First-principles data

NbS2I2 in C2/m, No. 12, H interstitial (H_i); r2SCAN+rVV10, against HSE06's band edges; donor CTL below the CB minimum 1.64 eV; energy of the defect's acceptor level (E_VBM = 0) 1.04 eV; deepest defect transition level, from the nearer of the VBM and CBM 1.04 eV; formation energy of interstitial H⁺ with the Fermi level at the valence band maximum 1.18 eV
IrSbS3 in Pnma; r2SCAN+rVV10; cell volume per atom 19.7 Å³ per atom
In18Ga17Sn2P35 in Pmm2, No. 25, NM calculation; r2SCANh; calculated band-gap energy 0.60 eV
Nb2O5 (diniobium pentoxide) in Pbam, No. 55; a fit to the RPA's screening (on r2SCAN's bands); range-separation parameter of the model dielectric function 1.36 Å⁻¹